Simulation summary

With r²SCAN, we obtain for CaAg₃Zn (#107) a main component Vzz of the EFG tensor at Ca of 1.11 ×10²¹ V/m², an asymmetry parameter η of the Ca EFG tensor of 0.00, a modulus of the calcium nuclear quadrupole coupling e²Qq/h of 1.09 MHz, a highest pure quadrupole resonance frequency of calcium of 0.234 MHz, a main component Vzz of the EFG tensor at Zn of -3.74 ×10²¹ V/m² and an asymmetry parameter η of the Zn EFG tensor of 0.00.
Calculations on Ca₂Ni₂Al₃ (#12) with r²SCAN yield a main component Vzz of the EFG tensor at Ca of -3.88 ×10²¹ V/m², an asymmetry parameter η of the Ca EFG tensor of 0.52, a modulus of the calcium nuclear quadrupole coupling e²Qq/h of 3.83 MHz, a highest pure quadrupole resonance frequency of calcium of 0.797 MHz, a main component Vzz of the EFG tensor at Ni of -3.28 ×10²¹ V/m² and an asymmetry parameter η of the Ni EFG tensor of 0.96.
With r²SCAN, we obtain for Mg₄MnSe₅ (#12) a main component Vzz of the EFG tensor at Mn of 0.041 ×10²¹ V/m², an asymmetry parameter η of the Mn EFG tensor of 0.58, a modulus of the manganese nuclear quadrupole coupling e²Qq/h of 0.331 MHz and a highest pure quadrupole resonance frequency of manganese of 0.094 MHz.
Calculations on Sc8PdCu2 (C2/m) with r²SCAN yield a main component Vzz of the EFG tensor at Pd of 2.37 ×10²¹ V/m², an asymmetry parameter η of the Pd EFG tensor of 0.85, a modulus of the palladium nuclear quadrupole coupling e²Qq/h of 37.8 MHz, a highest pure quadrupole resonance frequency of palladium of 10.2 MHz, a main component Vzz of the EFG tensor at Cu of -4.08 ×10²¹ V/m² and an asymmetry parameter η of the Cu EFG tensor of 0.49.
Calculations on Hf₂ZrCoCu₂Al₃ (#38) with r²SCAN yield a main component Vzz of the EFG tensor at Cu of -4.00 ×10²¹ V/m², an asymmetry parameter η of the Cu EFG tensor of 0.22, a modulus of the copper nuclear quadrupole coupling e²Qq/h of 21.3 MHz and a highest pure quadrupole resonance frequency of copper of 10.7 MHz.
Calculations on K₂CrCl₃F (#71) with r2SCAN+U yield a main component Vzz of the EFG tensor at K of 0.75 ×10²¹ V/m², an asymmetry parameter η of the K EFG tensor of 0.14, a modulus of the potassium nuclear quadrupole coupling e²Qq/h of 1.10 MHz, a highest pure quadrupole resonance frequency of potassium of 0.550 MHz, a main component Vzz of the EFG tensor at Cr of 8.57 ×10²¹ V/m² and an asymmetry parameter η of the Cr EFG tensor of 0.01.
With r²SCAN, we obtain for LaCo₂Ga₂B (#123) a main component Vzz of the EFG tensor at La of -8.70 ×10²¹ V/m², an asymmetry parameter η of the La EFG tensor of 0.00, a modulus of the lanthanum nuclear quadrupole coupling e²Qq/h of 43.3 MHz, a highest pure quadrupole resonance frequency of lanthanum of 9.29 MHz, a main component Vzz of the EFG tensor at Co of 2.76 ×10²¹ V/m² and an asymmetry parameter η of the Co EFG tensor of 1.
With r²SCAN, we obtain for Sr₂AgSi₃ (#70) a main component Vzz of the EFG tensor at Ag of 16.1 ×10²¹ V/m² and an asymmetry parameter η of the Ag EFG tensor of 0.03.
Calculations on ScNi (Cmcm) with r²SCAN yield a main component Vzz of the EFG tensor at Sc of -0.57 ×10²¹ V/m², an asymmetry parameter η of the Sc EFG tensor of 0.95, a modulus of the scandium nuclear quadrupole coupling e²Qq/h of 3.01 MHz, a highest pure quadrupole resonance frequency of scandium of 0.583 MHz, a main component Vzz of the EFG tensor at Ni of -4.27 ×10²¹ V/m² and an asymmetry parameter η of the Ni EFG tensor of 0.22.
With r²SCAN, we obtain for Zr₄AlSnC₂ (#187) a main component Vzz of the EFG tensor at C of 0.15 ×10²¹ V/m² and an asymmetry parameter η of the C EFG tensor of 0.00.
With r²SCAN, we obtain for Mg5CrRh6 (Immm) a main component Vzz of the EFG tensor at Cr of -0.17 ×10²¹ V/m², an asymmetry parameter η of the Cr EFG tensor of 0.36, a modulus of the chromium nuclear quadrupole coupling e²Qq/h of 0.606 MHz and a highest pure quadrupole resonance frequency of chromium of 0.310 MHz.
Calculations on AgVO₂(SeO₃) (#57) with r²SCAN yield a main component Vzz of the EFG tensor at Ag of -5.43 ×10²¹ V/m², an asymmetry parameter η of the Ag EFG tensor of 0.97, a main component Vzz of the EFG tensor at V of 2.82 ×10²¹ V/m², an asymmetry parameter η of the V EFG tensor of 0.12, a modulus of the vanadium nuclear quadrupole coupling e²Qq/h of 3.54 MHz and a highest pure quadrupole resonance frequency of vanadium of 0.758 MHz.
Calculations on Rb2Hg3Se4 (Ibam) with r2SCAN+rVV10 yield a main component Vzz of the EFG tensor at Rb of 3.36 ×10²¹ V/m², an asymmetry parameter η of the Rb EFG tensor of 0.68, a modulus of the rubidium nuclear quadrupole coupling e²Qq/h of 10.8 MHz, a highest pure quadrupole resonance frequency of rubidium of 5.82 MHz, a main component Vzz of the EFG tensor at Se of -25.4 ×10²¹ V/m² and an asymmetry parameter η of the Se EFG tensor of 0.83.
Calculations on CoRhP (P4/nmm) with r²SCAN yield a main component Vzz of the EFG tensor at P of -2.49 ×10²¹ V/m² and an asymmetry parameter η of the P EFG tensor of 0.00.
Calculations on Ca₃Ag (#62) with r²SCAN yield a main component Vzz of the EFG tensor at Ag of 4.23 ×10²¹ V/m² and an asymmetry parameter η of the Ag EFG tensor of 0.57.
With r²SCAN, we obtain for BaY2MgO5 (Immm) a main component Vzz of the EFG tensor at Ba of -11.1 ×10²¹ V/m², an asymmetry parameter η of the Ba EFG tensor of 0.71, a modulus of the barium nuclear quadrupole coupling e²Qq/h of 63.3 MHz, a highest pure quadrupole resonance frequency of barium of 34.2 MHz, a main component Vzz of the EFG tensor at Y of -6.89 ×10²¹ V/m² and an asymmetry parameter η of the Y EFG tensor of 0.79.